At the r2SCAN level, an O vacancy near the interface of SiO2 on the polar faces of 4H-SiC (2.6 Å into the amorphous SiO2 from interface 1, the Si face, (0001), of 4H-SiC against SiO2, at a site bonded to 2 Si) (remark: one site in one model; not converged with the cell's size; the same calculation in HSE06 missed its lab check) shows an E(+2/0) − EV in terms of the 4H-SiC valence band edge of 0.24 eV.

At the TASK level, a near-interface oxygen vacancy at Al2O3/4H-SiC(0001) (interface 1, 4H-SiC (0001) (Si face)/amorphous Al2O3, d = 3.4 Å into the Al2O3, site bonded to 3 Al atoms) (remark: one site in one model; a metastable level in HSE06; includes a wider rearrangement of the stack; not converged with the cell's size; a lower structure may be missing; the same calculation in HSE06 missed its lab check) shows an E(+2/+1) − EV in terms of the 4H-SiC valence band edge of 2.77 eV.